DFT-PBEsol predicts that t-PtBi₂ (remark: doubtful: it includes the strain energy of another functional's geometry) has a relative total energy (Pa3̄ phase taken as zero) of 12.37 meV/atom.

PBE+D3+SOC gives ordered Ga₀.₅Al₀.₅As [P3m1] a calculated Eg^dir of 0.703 eV.

GW (G₀W₀@PBE) predicts that AlB₂N₂As [Cm] has a calculated band gap Eg of 2.17 eV.

r²SCAN+D3(BJ) predicts that W₂TaReS₈ [P6̄m2] has a density of states N(E) averaged over approximately EF ± 0.4 eV of 0.313 states/eV per atom, an electron spin polarization in an energy window around EF of 22.27 % and a largest local magnetic moment (spin contribution) of 0.476 μB.

DFT-PBEsol gives MgAg₂In [Fm3̄m] (ε = -4.5% along [111], all other strain components zero) (remark: doubtful: the k-mesh, or the interpolation on it, may be too coarse) a density of states N(E) averaged over approximately EF ± 0.2 eV of 0.201 states/eV per atom and a mean magnitude of the group velocity on the Fermi surface of 13.93 10⁵ m/s.

SevenNet-l3i5 (machine-learned potential) gives In₂Al₄As₄BiP [P3m1] (at 1.5 GPa) a volume of 25.9 Å³ per atom.

DFT-PBEsol gives RuIn₃ [P4₂/mnm] (-3% uniaxial strain parallel to [001]) an energy relative to the unstrained structure of 4.868 meV/atom and a uniaxial stress (tension positive) of -2.253 GPa.

DFT-PBEsol gives fluorite CdF₂ [Fm3̄m] (fixed CaF₂ cell) an orientationally averaged electronic relative permittivity εr,∞ of 2.908, a static refractive index n(0) averaged over directions of 1.705 and a Δn (ne − no) of 0.000. In the lab, unstrained CdF2 (Fm-3m) shows a refractive index of 1.56 (at 589 nm, 298 K). In the lab, unstrained CdF2 (fluorite, Fm-3m) shows an electronic permittivity of 2.4.

DFT-PBEsol predicts that InGaAl₄N₆ [Cm] (-0.75% uniaxial strain parallel to [010]) (remark: doubtful) has a hole eff. mass (directional harmonic avg.) of 0.828 m_e.

HSE06@PBE predicts that ordered Cd₀.₅Mg₀.₅S [R3m] ((0001) biaxial strain, ε∥ = +1.5%, ε⊥ = 0) has a calculated band gap Eg of 2.68 eV.

revPBE gives Bi2TaOsO8 [I-4] a density of states N(E) averaged over approximately EF ± 0.4 eV of 0.235 states/eV per atom, an electron spin polarization in an energy window around EF of -33.65 % and a largest local magnetic moment (spin contribution) of 0.492 μB.

DFT-r2SCAN gives WAsBr [P6̄m2] (at 4 GPa) a calculated band gap Eg of 0.00 eV.